Simulation summary

formula  space group  case  method  remark  result
Nb2Pd3Se8  Pbam  F on Se's site, site 4h at 0.07 0.38 0.5  HSE06  -  transition level ε(1+/0) measured from the VBM 0.69 eV; transition level ε(1+/0) measured down from the CBM 0.31 eV
hexagonal Y10NiAl3  P6_3/mmc, no. 194  neutral Y vacancy, 2a position, fractional coordinates 0, 0, 0, yttrium-rich environment  r²SCAN  -  ΔEf without atomic relaxation 1.65 eV; total magnetic moment change ΔM -2.6 μB
Ti5Ge3  P63/mcm  dilute B solute on Ge's site  r²SCAN  -  solution energy referenced to the solute chemical potential at saturation 1.04 eV; ΔV -9.0 Å³ per solute atom
triclinic Li6Nb2O7 (212)  P-1, no. 2  outermost layer Li, subsurface LiNbO  r²SCAN  -  surface energy 0.87 J m⁻²
cubic BaSnO3  Pm-3m  -  r²SCAN  -  ΔHf -2.46 eV per atom
monoclinic In3BiTe (001)  P2_1/m, no. 11  outermost layer In, subsurface Te  r2SCAN+rVV10  -  mean of the two principal surface stresses (tension positive) 0.0 N/m
NaSnN  P63mc  -  r2SCAN+rVV10  -  area-normalized exfoliation energy 111.3 meV/Å^2; exfoliation energy 354 meV/atom; electrostatic potential step across the monolayer 3.60 eV; monolayer thickness t (top to bottom atomic plane) 2.47 Å
fluorite calcium difluoride  -  La at the Ca position complexed with a Ca vacancy  HSE06  shallow levels aren't counted  most negative stable charge state -1 e
monoclinic Bi6ZnO8(SO4)2 (001)  C2, no. 5  outermost layer half a layer of O, subsurface O, from the bulk band edges  HSE06  -  conduction band minimum below the vacuum level 3.50 eV
orthorhombic CsZn2HP2O8 (010)  Cmce, no. 64  outermost layer half a layer of CsH, subsurface O  r²SCAN  -  E − E_VBM of occupied surface states 0.27 eV; mean of the two principal surface stresses (tension positive) 0.4 N/m
orthorhombic YbAu (210)  Pnma, no. 62  outermost layer Au, subsurface Yb  r²SCAN  -  mean of the two principal surface stresses (tension positive) 0.5 N/m
triclinic AsTeSe2  P1, no. 1  -  r2SCAN+rVV10  -  area-normalized exfoliation energy 13.9 meV/Å^2; exfoliation energy 102 meV/atom; electrostatic potential step across the monolayer 0.55 eV; monolayer thickness t (top to bottom atomic plane) 2.93 Å; interlayer d-spacing of the bulk 4.33 Å
triclinic Cu2ZnSnSeS3  P1, no. 1  Li at the Zn position  HSE06  -  transition level ε(0/1-) measured from the VBM 0.06 eV; transition level ε(0/1-) measured down from the CBM 1.10 eV
orthorhombic Pd5Ga3 (010)  Pbam, no. 55  outermost layer PdGa, subsurface Pd  r²SCAN  -  work function φ 4.63 eV
FeSi-type AuBe (111)  -  outermost layer Au, subsurface Be  r²SCAN  -  work function φ 4.57 eV
hexagonal MnPd5 (10-10)  P-62m, no. 189  outermost layer 2 Pd, subsurface MnPd  r²SCAN  -  work function φ 4.66 eV
Ba3GdInS6  R-3c  (10-11) surface, ending in half a plane of In over S  r2SCAN+rVV10  -  In surface-atom displacement along the outward normal, referenced to the slab center -0.31 Å
Ca0.369Mg0.631O  Fm-3m  random alloy  r²SCAN  -  mixing enthalpy 105.0 meV/atom; solid-solution interaction parameter W 0.902 eV per shared site; ρ_calc 3.47 g cm⁻³; relative volume of mixing ΔV_mix/V_Vegard 2.0 %
orthorhombic PbIBr (lead bromoiodide)  Pnma, no. 62  Br vacancy  r2SCAN+rVV10 with HSE06 band edges  further charges may be stable  transition level ε(1+/1-) measured from the VBM 2.35 eV; transition level ε(1+/1-) measured down from the CBM 0.91 eV
Cu2ZnSn0.25Ge0.75S4  I-4, no. 82  random substitutional alloy  r²SCAN  -  V/N 18.9 Å^3/atom
tetragonal MnGa2Se4 (manganese selenogallate)  P-42m, no. 111  (110) surface plane, outermost layer half a layer of MnSe2, subsurface Se  r2SCAN+rVV10  -  E − E_VBM of occupied surface states 0.51 eV; mean of the two principal surface stresses (tension positive) 0.4 N/m
L12 Cu3Al  -  W at infinite dilution  r²SCAN  it replaces Cu  solution energy referenced to the solute chemical potential at saturation 1.68 eV; ΔV 5.9 Å³ per solute atom
Fe15Ge  Cmmm  (110) surface, ending in Fe3Ge over 4 Fe  r²SCAN  -  work function φ 4.24 eV
Mg3Au  P63/mmc  (10-10) surface, ending in Mg2Au over Mg2Au  r²SCAN  -  work function φ 3.61 eV